First-principles data

W(110) whose terrace holds 3.5 Br atoms per nm², etch step *WBr2 + *Br → WBr3(g) (the W is an adatom, and takes Br from the terrace), surface area of 1.13 nm² per cell by r2SCAN+rVV10 (remark: not checked against measurements) => activation energy 1.19 eV, reverse activation energy from the adsorbed products 0.26 eV
Ge(100)-(2×1), with one Cl on each dimer atom, etch step (*Ge)GeCl3 + *Ge-Cl → *Ge-*Ge + GeCl4(g), where the two that stay were already bonded before the step (GeCl4 leaving, with a neighbour's Cl; once the site has reacted with 2 Cl2), 1.28 nm² cell by RPBE//r2SCAN+rVV10 (remark: r2SCAN+rVV10 missed its lab check on barriers; includes the strain of a crowded layer) => activation energy -0.46 eV, reverse activation energy from the adsorbed products 0.93 eV
clean Al0.5Ga0.5N(10-10), reaction NH3(g) → NH2* + H* (dissociative adsorption; NH2 goes to the Ga atom and H to the N atom) at two bonded surface atoms (bare Ga and bare N), 1.27 nm² cell by r2SCAN+rVV10 (remark: this method missed its lab check on barriers; one random arrangement of the alloy; the adsorbed state is at another site) => activation barrier from the adsorbed state 1.16 eV
β-Si3N4(0001) with 6.0 NH2 and 6.0 NH per nm², reaction N-SiH2(NEt2)* + H → N-SiH2* + HNEt2 (ligand's removal by a hydrogen atom; following N-H* + SiH2(NEt2)2 → N-SiH2(NEt2)* + HNEt2; the grafted Si is bonded to one NH of the surface), 1.50 nm² cell by RPBE//r2SCAN+rVV10 (remark: not checked against measurements; the saddle covers only part of the step) => activation barrier from the adsorbed state 0.45 eV, TS energy vs. separated reactants 0.53 eV, reverse activation energy from the adsorbed products 0.12 eV
bare TiO2 anatase (101), etch step CF4(g) → CF3 (on 1 O) + F (on 1 Ti) (CF4 breaking its C-F bond), surface area of 1.16 nm² per cell by r2SCAN+rVV10 (remark: not checked against measurements) => intrinsic activation energy (relative to the adsorbed reactant) 2.37 eV, ETS relative to the separated reactants 2.06 eV, barrier height for the reverse reaction 3.43 eV, maximum energy climb along the reaction path, from any state to a later one 2.37 eV
4H-SiC(0001), with one OH on each top Si atom, reaction O-H* + MoO2Cl2 → O-MoO2Cl* + HCl (first ligand exchange), A = 0.98 nm² per surface cell by RPBE//r2SCAN+rVV10 (remark: r2SCAN+rVV10 missed its lab check on barriers; a higher saddle may lie on the way; on the hexagonally stacked one of this polytype's two terraces) => activation barrier from the adsorbed state 1.30 eV, TS energy vs. separated reactants 1.57 eV, reverse activation energy from the adsorbed products 0.84 eV, maximum uphill energy along the full pathway through desorption, from any state to any later one 1.57 eV
dehydrated surface of amorphous SiO2 bearing strained, exposed Si centers and 1.4 free OH groups per square nanometer, reaction RuO4 → RuO3* + O* (opening one of the surface's Si-O bonds), A = 1.45 nm² per cell by rev-vdW-DF2//r2SCAN+rVV10 (remark: r2SCAN+rVV10 missed its lab check on barriers; a higher saddle may lie on the way; an unconfirmed saddle; one patch of a glass that a learned potential made; the slab has a lower form) => Ea from the adsorbed state 0.69 eV, apparent activation energy relative to the separated reactants 0.05 eV
hydroxylated MgO(111), with 13.1 bridging OH per nm², reaction O-H* + InMe3 → O-InMe2* + CH4 (first ligand exchange), in-plane supercell area of 0.91 nm² by HSE06-D3(BJ)//r2SCAN+rVV10 (remark: r2SCAN+rVV10 missed its lab check on barriers) => Ea (from the adsorbed state) 0.91 eV, energy of the transition state with respect to the infinitely separated reactants -0.43 eV, reverse activation energy relative to the adsorbed products 1.33 eV, maximum rise in energy from any state to a later one on the full reaction and desorption profile 0.91 eV
otherwise H-passivated Si(001)-2×1 surface, reaction GeH3CH3(g) → GeH2CH3* + H* (dissociative adsorption) at the two atoms of one dimer (bare Si and bare Si), A = 2.36 nm² per surface cell by rev-vdW-DF2//r2SCAN+rVV10 (remark: r2SCAN+rVV10 missed its lab check on barriers) => activation barrier from the adsorbed state 0.32 eV, TS energy vs. separated reactants -0.16 eV, reverse activation barrier Ea(rev) 2.20 eV
clean Mo(110) surface, reaction MoCl5 → MoCl4* + Cl* at a full inhibitor layer of trichloro(propyl)silane (bound by Si(nPr)Cl3 → SiC3H7* + 3 Cl*; 2.0 per nm²), less one molecule per cell,, A = 1.54 nm² per cell by rev-vdW-DF2//r2SCAN+rVV10 (remark: not checked against measurements; an unconfirmed saddle; its electronic state is in doubt; the inhibitors move aside, over an unknown barrier; the reference layer relaxed to a lower form) => Ea from the adsorbed state 0.29 eV
non-crystalline SiC hydrogenated to 42 at.% H (cell formula Si40C44H60), reaction Si-CH3 + HCl → Si-Cl + CH4 of one molecule with one Si-CH3 bond, at the bond site of the lowest-energy saddle point identified by r2SCAN on r2SCAN+rVV10 geometries (remark: barely checked against measurements; the glass is a bond-switching model; probably about 0.2 eV too low, to judge by coupled cluster on molecules) => ETS − E(lowest state of the molecule beside the bond) 0.98 eV
bare Si(001)-2×1 surface with one Sn atom occupying the closest equivalent top-layer position that has no bond to the site, reaction GeH4(g) → GeH3* + H* (dissociative adsorption) at the two atoms of one dimer (bare Si and bare Si), A = 2.36 nm² per surface cell by rev-vdW-DF2//r2SCAN+rVV10 (remark: r2SCAN+rVV10 missed its lab check on barriers) => activation barrier from the adsorbed state 0.36 eV, TS energy vs. separated reactants 0.00 eV, reverse activation barrier Ea(rev) 2.12 eV